First-principles data

Calculations on Sn on the Mn site in Cu3Au-type Ni<sub>3</sub>Mn (12.5% Sn-doped) with DFT-PBEsol yield a N(E) within ~0.4 eV of E<sub>F</sub> of 1.096 states/eV per atom, a spin polarization near E<sub>F</sub> of 12.87 %, a total magnetization of the cell of 33.26 Bohr magnetons and a maximum spin magnetic moment on a single atom of 3.186 Bohr magnetons. Calculations on Mn on the Ni site in NiNbHfSi<sub>2</sub> (space group C2/m, no. 12) (substitution level 1/6) with GAM yield a N(E) within ~0.4 eV of E<sub>F</sub> of 0.521 states/eV per atom. Calculations on Sr on the Ba site in Pt<sub>3</sub>Ba (space group R-3m, no. 166) (substitution level 1/8) with DFT-PBEsol yield a N(E) within ~0.4 eV of E<sub>F</sub> of 0.491 states/eV per atom. Calculations on a neutral Hf vacancy (site 4 of 4) in Hf4Zr2C3N3 (space group Pmm2) (24-atom cell) with hybrid DFT (HSE06) yield a N(E) within ~0.4 eV of E<sub>F</sub> of 0.115 states/eV per atom. With DFT (LDA), we obtain for Al (space group P31m, no. 157) (remark: doubtful) a N(E) within ~0.4 eV of E<sub>F</sub> of 0.456 states/eV per atom. Calculations on Cu3Au-type SnNi<sub>3</sub> with BEEF-vdW yield a N(E) within ~0.4 eV of E<sub>F</sub> of 0.943 states/eV per atom. With hybrid DFT (HSE06), we obtain for a neutral vacant Ba site in InPtBa<sub>2</sub>O<sub>6</sub> (space group Fm-3m, no. 225) (30 atoms per supercell) a N(E) within ~0.4 eV of E<sub>F</sub> of 0.463 states/eV per atom. With DFT (r2SCAN), we obtain for Cd on the W site in WB (space group C2/c, no. 15) (substitution level 1/14) a N(E) within ~0.4 eV of E<sub>F</sub> of 0.351 states/eV per atom. Calculations on Pt<sub>3</sub>PdSi<sub>8</sub> (space group C2/m, no. 12) with DFT-PBEsol (remark: doubtful: the k-mesh, or the interpolation on it, may be too coarse) yield a N(E) within ~0.4 eV of E<sub>F</sub> of 0.323 states/eV per atom. With DFT (r2SCAN), we obtain for Ca on the Mg site in Rh<sub>6</sub>WMg (space group P4/mmm, no. 123) (substitution level 1/4) a N(E) within ~0.4 eV of E<sub>F</sub> of 0.807 states/eV per atom. With vdW-DF2, we obtain for Ni substituting for Zn (site 3 of 3) in MgLa2Zn4Si3 (space group P-4m2) (6.25% Ni) a N(E) within ~0.4 eV of E<sub>F</sub> of 0.307 states/eV per atom. Calculations on Pd<sub>2</sub>Co<sub>2</sub>Ti<sub>3</sub>As<sub>4</sub> (space group Pm, no. 6) with DFT-PBEsol yield a N(E) within ~0.4 eV of E<sub>F</sub> of 0.671 states/eV per atom. Calculations on a neutral N vacancy (next to 6 Zr) in HfZr3N2 (space group P-3m1) (36-atom cell) with hybrid DFT (HSE06) yield a N(E) within ~0.4 eV of E<sub>F</sub> of 0.515 states/eV per atom. Calculations on Pt on the Pd site (5-fold site) in Sn<sub>4</sub>ZnPd<sub>3</sub>La<sub>2</sub> (space group C222, no. 21) (substitution level 1/9) with DFT-PBEsol yield a N(E) within ~0.4 eV of E<sub>F</sub> of 0.437 states/eV per atom. With AM05, we obtain for a neutral native Pt interstitial in BiPt<sub>2</sub>Sb (space group P-6m2, no. 187) (32 atoms per supercell) a N(E) within ~0.4 eV of E<sub>F</sub> of 0.505 states/eV per atom. Calculations on Sn substituting for Sb in Zr5Al2Sb (space group Fmmm) (1 in 4) with DFT (LDA) yield a N(E) within ~0.4 eV of E<sub>F</sub> of 1.181 states/eV per atom.